Crystal & Symmetry & Theory & Electron effective mass m* [m_e] \\
\hline
zavaritskite (bismuth oxyfluoride) & - & r²SCAN & 0.47 \\
FeCm$_{4}$OS$_{6}$ & P6$_{3}$mc & r²SCAN & 4.70 \\